the transition state of the gas-phase oxidative addition Ru(CH3)Cp(CO) + CH3OH → RuH(CH3O)(CH3)Cp(CO), singlet path
functional: ωB97X-D3(BJ)
r(O–H) for the bond being broken: 1.52 Å
bond order (Mayer) of the O–H bond undergoing cleavage: 0.21
interatomic distance R(Ru-O) of the incipient bond: 2.10 Å
Mayer bond order of the developing ruthenium–oxygen bond: 0.56
interatomic distance R(Ru-H) of the incipient bond: 1.58 Å
Mayer bond order of the developing ruthenium–hydrogen bond: 0.66

reactant complex of the gas-phase oxidative addition MoHCp(CO)2 + CH3OH → MoH2(CH3O)Cp(CO)2, 2S+1 = 1
functional: ωB97X-D3(BJ)
scissile O–H bond distance: 0.96 Å
O–H Mayer BO (bond cleaved in the reaction): 0.94
r_Mo–O (bond formed during the reaction): 2.28 Å
Mayer bond index of the Mo-O bond that the reaction creates: 0.27
r_Mo–H (bond formed during the reaction): 2.65 Å
Mayer bond index of the Mo-H bond that the reaction creates: 0.03

gas-phase adduct of MoBr₄ with CH₃OH preceding oxidative addition to form MoH(CH₃O)Br₄, multiplicity = 3
functional: ωB97X-D3(BJ)
scissile O–H bond distance: 0.97 Å
O–H Mayer BO (bond cleaved in the reaction): 0.94
r_Mo–O (bond formed during the reaction): 2.26 Å
Mayer bond index of the Mo-O bond that the reaction creates: 0.28
r_Mo–H (bond formed during the reaction): 2.75 Å
Mayer bond index of the Mo-H bond that the reaction creates: 0.00